According to PBEsol, a freestanding sheet of Mo$_{4}$S$_{3}$O$_{5}$ has a lowest optical phonon frequency at Γ (imaginary shown as negative) of 189.2 1/cm.

At the GFN1-xTB (tight binding) level, ordered GaP$_{0.5}$As$_{0.5}$ (#156) (at a pressure of 4.5 GPa) shows a lowest optical phonon frequency at Γ (imaginary shown as negative) of 52.61 1/cm.

According to PET-MAD-S 1.6 (machine-learned potential), PtRu (#166) (under biaxial strain of +1% in the (0001) plane, other dimensions fixed) has a lowest optical phonon frequency at Γ (imaginary shown as negative) of 117.3 1/cm.

At the SevenNet-l3i5 (machine-learned potential) level, tetrataenite (FeNi) (-1.5% equibiaxial strain in (100)) shows a lowest optical phonon frequency at Γ (imaginary shown as negative) of 195.2 1/cm.

According to MACE-MPA-0 (machine-learned potential), Ga$_{2}$AgLi (#225) has a lowest optical phonon frequency at Γ (imaginary shown as negative) of 104.5 1/cm.

According to PET-MAD-S 1.6 (machine-learned potential), MgHgS2 (R3m) has a lowest optical phonon frequency at Γ (imaginary shown as negative) of 47.22 1/cm.

According to PBE, chalcopyrite MgSiN$_{2}$ (#122) (+0.75% equibiaxial strain in (001)) has a lowest optical phonon frequency at Γ (imaginary shown as negative) of 282.4 1/cm and a mean clamped-ion dielectric constant of 4.465.

According to PBEsol, ordered Y$_{3}$In$_{0.5}$Al$_{0.5}$N$_{4}$ (#12) has a lowest optical phonon frequency at Γ (imaginary shown as negative) of -28.96 1/cm.